Formula, Symmetry, Case, Theory, Remark, Result, experiment
Ni₃Pt₂Co₃Fe₈, "Amm2, #38", -, PET-OMat-S (machine-learned potential), -, formation energy -0.05 eV atom⁻¹, -
Ca3V2O8, C2/m, -1.5% uniaxial strain along [010], r2SCAN, -, a-axis lattice constant 9.852 Å; b 5.424 Å; c-axis length 6.909 Å; density ρ 3.465 g/cc; average distance from each atom to its closest neighbor 1.845 Å; minimum first-shell coordination distance d_min of V 1.686 Å, "unstrained Ca3V2O8 (II, trigonal, R3c): density 3.177 g/cm³ (X-ray)"
akimotoite (magnesium metasilicate), -, -, B3LYP, -, theoretical minimum vertical band gap 8.728 eV; median energy of optical transitions 15.96 eV, "MgSiO3 (enstatite, Pbca): band gap 8.8 eV (300 K, normal-incidence specular reflectance)"
Pt₆TiNb, "P4/mmm, #123", lattice parameters set to NbCrPt₆ values, r2SCAN, -, average DOS within approximately ±0.2 eV of the Fermi level 1.011 states/eV per atom, -
W3ZrS7Te, P3m1, at 2 GPa, r2SCAN+D3(BJ), -, ΔV/V -3.807 %, -
PdTe₅, "C2/m, #12", -, r2SCAN, doubtful: it relaxed to a cell whose proportions differ from the given one's by over 8%, average DOS within approximately ±0.2 eV of the Fermi level 0.141 states/eV per atom, -
ordered Mg₀.₂₅Zn₀.₇₅S₀.₅Se₀.₅, "Fmm2, #42", -, PET-OMAD-S (machine-learned potential), -, V/N 21.6 A^3/atom, -
Hf3PtS8, P-3m1, -, rev-vdW-DF2, -, formation energy -1.42 eV atom⁻¹, -